1. amorphous Ga2O3, O atom (bonded to 3 Ga; 2.86 Å from the defect) at an O vacancy (charge 0; the missing O was bonded to 2 Ga; nearest metals Ga at 1.4 Å, Ga at 1.6 Å, Ga at 2.7 Å, Ga at 3.6 Å and Ga at 3.6 Å): HSE06 on r2SCAN geometries (remark: such values missed their lab check; a learned potential made the glass) ¹⁷O C_Q 6.70 MHz
2. a-InZnO (In:Zn = 2:1), O atom (bonded to 3 In; 3.95 Å from the defect) at an O vacancy holding one H (charge -1; as H on metal; the missing O was bonded to 2 In and 1 Zn; nearest metals In at 1.4 Å, In at 2.0 Å, Zn at 3.1 Å, Zn at 3.2 Å and In at 3.7 Å): LAK on r2SCAN geometries (remark: such values missed their lab check; a learned potential made the glass; metals trap two of the electrons, and in HSE06 such forms are almost never as stable as charge +1; includes a lasting rearrangement of the glass) ¹⁷O C_Q 2.93 MHz
3. amorphous In-Ga-Zn-O (In:Ga:Zn = 1:3:6), O atom (bonded to 4 Zn; 3.64 Å from the defect) at an O vacancy holding one H (charge +1; as H on metal; the missing O was bonded to 1 Ga and 3 Zn; nearest metals Zn at 1.6 Å, Ga at 2.3 Å, Zn at 2.5 Å, Ga at 3.0 Å and Zn at 3.2 Å): HSE06 on r2SCAN geometries (remark: such values missed their lab check; a learned potential made the glass) ¹⁷O C_Q 1.99 MHz
4. amorphous In-Ga-Zn oxide (In:Ga:Zn = 2:1:1), O atom (bonded to 3 In and 1 Zn; to 2 In and 1 Zn without the defect; 3.75 Å from the defect) at an O vacancy with one H 3.1 Å away (charge -1; as H on metal; the missing O was bonded to 1 Ga and 2 Zn; the metals nearest to the vacant site are Zn at 1.6 Å, Ga at 1.6 Å, Zn at 2.2 Å, Zn at 2.6 Å and In at 3.3 Å): LAK on r2SCAN geometries (remark: such values missed their lab check; a learned potential made the glass; the structure isn't a minimum in HSE06; it may ionize in a larger cell; metals trap two of the electrons, and in HSE06 such forms are almost never as stable as charge +1) ¹⁷O C_Q -0.79 MHz
5. amorphous In-Ga-Zn-O (In:Ga:Zn = 4:2:3), O atom (bonded to 3 In and 1 Zn; 2.89 Å from the defect) at an O vacancy holding one H (charge -1; as H on metal; the missing O was bonded to 1 In, 1 Ga and 2 Zn; nearest metals Zn at 1.6 Å, Ga at 1.7 Å, Zn at 2.0 Å, In at 2.6 Å and Zn at 3.2 Å): HSE06 on r2SCAN geometries (remark: such values missed their lab check; a learned potential made the glass; it may ionize in a larger cell; metals trap two of the electrons, and in HSE06 such forms are almost never as stable as charge +1; the sign means little, as η is near 1) ¹⁷O C_Q -2.17 MHz
6. a-InZnO (In:Zn = 1:5), O atom (bonded to 3 Zn; to 4 Zn without the defect; 2.52 Å from the defect) at an O vacancy (charge +2; the missing O was bonded to 1 In and 2 Zn; nearest metals In at 2.1 Å, Zn at 2.3 Å, Zn at 2.4 Å, Zn at 3.1 Å and Zn at 3.1 Å): HSE06 on r2SCAN geometries (remark: such values missed their lab check; a learned potential made the glass) ¹⁷O C_Q 2.79 MHz
7. a-InZnO (In:Zn = 5:1), O atom (bonded to 3 In and 1 Zn at 2.04 to 2.28 Å), defect-free quenched configuration #7: LAK on r2SCAN geometries (remark: such values missed their lab check; a learned potential made the glass; the sign means little, as η is near 1) ¹⁷O C_Q -3.14 MHz
8. amorphous In-Ga-Zn oxide (In:Ga:Zn = 1:4:1), O atom (neighbours Ga at 1.80 Å (which has 4 O), Ga at 2.03 Å (3 O), In at 2.11 Å (5 O); 3.17 Å from the defect) at an O vacancy (charge 0; the missing O was bonded to 1 In and 3 Ga; nearest metals Ga at 1.5 Å, Ga at 2.0 Å, Ga at 2.4 Å, In at 2.5 Å and Ga at 3.2 Å): DFT-r2SCAN (remark: such values missed their lab check; a learned potential made the glass) ¹⁷O C_Q 5.45 MHz, quadrupole asymmetry parameter η 0.24
9. a-InGaO (In:Ga = 3:1), O atom (bonded to 4 In at 2.07 to 2.35 Å), defect-free quenched configuration #7: r2SCAN with semicore states (remark: such values missed their lab check; a learned potential made the glass) ¹⁷O C_Q 1.95 MHz
10. a-GaZnO (Ga:Zn = 2:1), O atom (bonded to 1 Ga and 3 Zn; 2.80 Å from the defect) at an O vacancy holding one H (charge +1; as H on metal; the missing O was bonded to 2 Ga and 2 Zn; nearest metals Ga at 2.2 Å, Zn at 2.4 Å, Ga at 2.4 Å, Zn at 2.6 Å and Ga at 3.5 Å): HSE06 on r2SCAN geometries (remark: such values missed their lab check; a learned potential made the glass) ¹⁷O C_Q -2.27 MHz
11. amorphous In-Ga-Zn-O (In:Ga:Zn = 10:1:1), O atom (bonded to 2 In, 1 Ga and 1 Zn; 3.21 Å from the defect) at an O vacancy (charge +2; the missing O was bonded to 2 In and 1 Zn; nearest metals Zn at 1.7 Å, In at 2.5 Å, In at 2.6 Å, In at 3.4 Å and In at 3.5 Å): HSE06 on r2SCAN geometries (remark: such values missed their lab check; a learned potential made the glass) ¹⁷O C_Q -3.50 MHz
12. amorphous In-Ga-Zn-O (In:Ga:Zn = 2:1:3), O atom (bonded to 3 In and 1 Zn at 1.87 to 2.23 Å), defect-free quenched configuration #5: r2SCAN with semicore states (remark: such values missed their lab check; a learned potential made the glass) ¹⁷O C_Q 2.33 MHz
13. a-InGaO (In:Ga = 1:1), O atom (bonded to 2 In and 1 Ga; 2.80 Å from the defect) at an O vacancy with one H 4.3 Å away (charge -1; as H on metal; the missing O was bonded to 1 In and 2 Ga; the metals nearest to the vacant site are Ga at 1.6 Å, Ga at 1.7 Å, In at 1.8 Å, Ga at 2.7 Å and Ga at 4.2 Å): HSE06 on r2SCAN geometries (remark: such values missed their lab check; a learned potential made the glass; metals trap two of the electrons, and in HSE06 such forms are almost never as stable as charge +1) ¹⁷O C_Q 3.65 MHz
14. amorphous In-Ga-Zn-O (In:Ga:Zn = 3:1:1), O atom (bonded to 3 In and 1 Zn; 3.96 Å from the defect) at an O vacancy with one H 3.9 Å away (charge +1; as H on metal; the missing O was bonded to 1 In and 3 Zn; the metals nearest to the vacant site are Zn at 2.0 Å, Zn at 2.1 Å, Zn at 2.4 Å, In at 2.5 Å and In at 3.0 Å): DFT-r2SCAN (remark: such values missed their lab check; a learned potential made the glass) ¹⁷O C_Q -2.32 MHz, quadrupole asymmetry parameter η 0.40
15. a-InZnO (In:Zn = 1:2), O atom (bonded to 2 In and 2 Zn; 3.91 Å from the defect) at interstitial H (charge -1; as H on metal; nearest metals Zn at 1.6 Å, Zn at 1.7 Å, Zn at 3.2 Å, Zn at 3.2 Å and Zn at 3.2 Å): LAK on r2SCAN geometries (remark: such values missed their lab check; a learned potential made the glass; usually not the lowest form at this charge) ¹⁷O C_Q 1.64 MHz
16. a-GaZnO (Ga:Zn = 1:2), O atom (bonded to 2 Ga and 1 Zn at 1.82 to 1.91 Å), defect-free quenched configuration #7: LAK on r2SCAN geometries (remark: such values missed their lab check; a learned potential made the glass) ¹⁷O C_Q 4.82 MHz